Computed values

amorphous GeSe2, reaction Ge-Se + NH3 → Ge-NH2 + H-Se of one molecule with one Ge-Se bond, at one 2.4 Å bond picked for a low transition state, with the attacked Ge bonded to 4 Se, and the leaving Se to 2 Ge at an angle of 79° to the bond, in the product by r²SCAN+rVV10 (remark: a learned potential made the glass) → distance from the attacked Ge to the leaving Se 4.01 Å, distance from the attacked Ge to the molecule's N 1.83 Å, distance from the molecule's N to the transferred H 4.40 Å, distance from the leaving Se to the transferred H 1.49 Å
amorphous GeSe, reaction Ge-Se + CH3OH → Ge-OCH3 + H-Se of one molecule with one Ge-Se bond, at one 2.42 Å bond picked as typical, with the attacked Ge bonded to 3 Se and 1 Ge, and the leaving Se to 2 Ge at an angle of 93° to the bond, with the molecule beside it, before it reacts by r²SCAN+rVV10 (remark: a learned potential made the glass) → distance from the attacked Ge to the leaving Se 2.42 Å, distance from the attacked Ge to the molecule's O 4.07 Å, distance from the molecule's O to the transferred H 0.99 Å, distance from the leaving Se to the transferred H 4.50 Å